Calculated properties

formula & space group & system & method & result & experiment \\
\hline
Si$_{3}$Sn & No. 115 & - & r2SCAN & lattice parameter a 4.034 angstrom; length of lattice vector c 5.758 angstrom; density 3.596 g/cm³; nearest-neighbor distance averaged over all atoms 2.440 angstrom & - \\
2H-gallium(II) sulfide & - & - & r2SCAN+D3(BJ) & lattice parameter a 3.577 angstrom; length of lattice vector c 15.48 angstrom; density 3.940 g/cm³; nearest-neighbor distance averaged over all atoms 2.326 angstrom; minimum first-shell coordination distance d$_{min}$ of Ga 2.326 angstrom; largest Ga–ligand distance in the first coordination shell 2.434 angstrom & a = 3.585 Å (GaS type), density = 3.86 g/cm³ (hexagonal (lamellar)) \\
In2Ga4P3Sb3 & P3m1 & - & r2SCAN & lattice parameter a 4.208 angstrom; length of lattice vector c 20.59 angstrom; density 5.085 g/cm³; nearest-neighbor distance averaged over all atoms 2.478 angstrom & - \\
AlGdTe$_{2}$ & No. 1 & - & PBEsol & lattice parameter a 4.185 angstrom; unit-cell parameter b 4.287 angstrom; length of lattice vector c 6.125 angstrom; density 7.066 g/cm³; nearest-neighbor distance averaged over all atoms 2.843 angstrom; mean interatomic distance between gadolinium and its 9 nearest neighbouring atoms 3.153 angstrom & - \\
Cd2SnPbGe2P2As2 & P1 & +1.6% biaxial strain in the (100) plane & r2SCAN & lattice parameter a 6.346 angstrom; unit-cell parameter b 6.655 angstrom; length of lattice vector c 6.758 angstrom; density 6.027 g/cm³; nearest-neighbor distance averaged over all atoms 2.537 angstrom; minimum first-shell coordination distance d$_{min}$ of P 2.424 angstrom & - \\
BaHgS$_{2}$ & No. 166 & - & HSE06 & lattice parameter a 4.901 angstrom; length of lattice vector c 22.59 angstrom; density 4.262 g/cm³; nearest-neighbor distance averaged over all atoms 2.527 angstrom & BaHgS2 (Pmc21): density = 5.92 g/cm³ (measured density) \\
dimolybdenum carbide & No. 164 & - & r2SCAN & lattice parameter a 3.053 angstrom; length of lattice vector c 4.643 angstrom; density 9.033 g/cm³; nearest-neighbor distance averaged over all atoms 2.111 angstrom; mean interatomic distance between molybdenum and its 3 nearest neighbouring atoms 2.111 angstrom & a = 3.002, c = 4.729 Å (Mo2C type, pseudohexagonal), density = 9.06 g/cm³ (Mo2C type, hexagonal, x-ray) \\
alpha-cristobalite SiO2 & P41212 & - & HSE06 & lattice parameter a 5.066 angstrom; length of lattice vector c 7.083 angstrom; density 2.195 g/cm³; nearest-neighbor distance averaged over all atoms 1.609 angstrom; minimum first-shell coordination distance d$_{min}$ of Si 1.609 angstrom; largest Si–ligand distance in the first coordination shell 1.609 angstrom & a = 4.971, c = 6.928 Å (α-cristobalite), density = 2.3 g/cm³ (cristobalite, listed as specific gravity) \\
barium hexafluoroiridate(IV) & No. 166 & +1.5% biaxial strain parallel to (11$\bar{2}$0) & r2SCAN & lattice parameter a 7.550 angstrom; length of lattice vector c 7.359 angstrom; density 6.180 g/cm³; nearest-neighbor distance averaged over all atoms 2.046 angstrom; minimum first-shell coordination distance d$_{min}$ of Ba 2.767 angstrom & - \\
Y2C3N6 & C2/m & - & r2SCAN & lattice parameter a 14.30 angstrom; unit-cell parameter b 3.779 angstrom; length of lattice vector c 5.220 angstrom; density 3.527 g/cm³; nearest-neighbor distance averaged over all atoms 1.424 angstrom; conventional unit cell angle β 95.94 ° & - \\
Cd$_{7}$MgSSe$_{7}$ & No. 156 & -1% biaxial strain parallel to (0001) & HSE06 & lattice parameter a 4.267 angstrom; length of lattice vector c 28.31 angstrom; density 5.193 g/cm³; nearest-neighbor distance averaged over all atoms 2.613 angstrom; minimum first-shell coordination distance d$_{min}$ of Se 2.581 angstrom; largest Se–ligand distance in the first coordination shell 2.663 angstrom & - \\
CaMgRb$_{2}$Sb$_{2}$ & No. 115 & - & r2SCAN & lattice parameter a 5.125 angstrom; length of lattice vector c 8.577 angstrom; density 3.530 g/cm³; nearest-neighbor distance averaged over all atoms 3.319 angstrom & - \\
CaPt$_{2}$Y & No. 123 & uniaxial strain ε = -0.75% along [001] & r2SCAN & lattice parameter a 3.491 angstrom; length of lattice vector c 6.919 angstrom; density 10.23 g/cm³; nearest-neighbor distance averaged over all atoms 2.981 angstrom; minimum first-shell coordination distance d$_{min}$ of Pt 2.947 angstrom; largest Pt–ligand distance in the first coordination shell 3.697 angstrom & - \\
GeMoSi & No. 153 & -0.75% biaxial strain parallel to (0001) & HSE06 & lattice parameter a 4.639 angstrom; length of lattice vector c 6.682 angstrom; density 7.866 g/cm³; nearest-neighbor distance averaged over all atoms 2.594 angstrom; minimum first-shell coordination distance d$_{min}$ of Si 2.593 angstrom; largest Si–ligand distance in the first coordination shell 2.690 angstrom & - \\
RuSi$_{2}$Zr$_{2}$ & No. 71 & uniaxial strain ε = -0.5% along [001] & r2SCAN & lattice parameter a 3.836 angstrom; unit-cell parameter b 5.290 angstrom; length of lattice vector c 8.214 angstrom; density 6.768 g/cm³; nearest-neighbor distance averaged over all atoms 2.559 angstrom; minimum first-shell coordination distance d$_{min}$ of Si 2.396 angstrom & - \\
Al$_{2}$N$_{3}$Sc & No. 156 & P = 4 GPa & r2SCAN & lattice parameter a 3.171 angstrom; length of lattice vector c 7.919 angstrom; density 3.394 g/cm³; nearest-neighbor distance averaged over all atoms 1.909 angstrom; minimum first-shell coordination distance d$_{min}$ of N 1.873 angstrom; largest N–ligand distance in the first coordination shell 2.131 angstrom & - \\
SbS2 & C2/m & +0.5% biaxial strain in the (001) plane & r2SCAN+D3(BJ) & lattice parameter a 13.74 angstrom; unit-cell parameter b 3.943 angstrom; length of lattice vector c 5.487 angstrom; density 4.401 g/cm³; nearest-neighbor distance averaged over all atoms 2.319 angstrom; minimum first-shell coordination distance d$_{min}$ of S 2.062 angstrom & - \\
zinc metasilicate & No. 72 & - & r2SCAN & lattice parameter a 9.362 angstrom; unit-cell parameter b 10.87 angstrom; length of lattice vector c 5.475 angstrom; density 3.373 g/cm³; nearest-neighbor distance averaged over all atoms 1.683 angstrom; mean interatomic distance between zinc and its 4 nearest neighbouring atoms 1.936 angstrom & ZnSiO3 (amorphous): density = 3.86 g/cm³ (glass) \\
AsIn$_{4}$PSb$_{2}$ & No. 82 & - & r2SCAN & lattice parameter a 6.285 angstrom; length of lattice vector c 12.51 angstrom; density 5.436 g/cm³; nearest-neighbor distance averaged over all atoms 2.652 angstrom & - \\
Ti2TaMo2 & R-3m & - & r2SCAN & lattice parameter a 4.503 angstrom; length of lattice vector c 14.01 angstrom; density 9.486 g/cm³; nearest-neighbor distance averaged over all atoms 2.679 angstrom & - \\
TiNbZn4 & F-43m & - & r2SCAN & lattice parameter a 7.063 angstrom; density 7.584 g/cm³; nearest-neighbor distance averaged over all atoms 2.640 angstrom & - \\
Co$_{4}$Ga$_{3}$Mn & No. 166 & - & r2SCAN & lattice parameter a 4.034 angstrom; length of lattice vector c 19.81 angstrom; density 8.919 g/cm³; nearest-neighbor distance averaged over all atoms 2.450 angstrom; minimum first-shell coordination distance d$_{min}$ of Mn 2.483 angstrom; largest Mn–ligand distance in the first coordination shell 2.508 angstrom & - \\
MoNb$_{7}$Ta$_{4}$ & No. 139 & - & PBEsol & lattice parameter a 4.605 angstrom; length of lattice vector c 19.61 angstrom; density 11.74 g/cm³; nearest-neighbor distance averaged over all atoms 2.808 angstrom & - \\
Cs$_{2}$KRbS$_{2}$ & No. 115 & - & HSE06 & lattice parameter a 5.602 angstrom; length of lattice vector c 7.921 angstrom; density 3.037 g/cm³; nearest-neighbor distance averaged over all atoms 3.423 angstrom; mean interatomic distance between sulfur and its 8 nearest neighbouring atoms 3.430 angstrom & - \\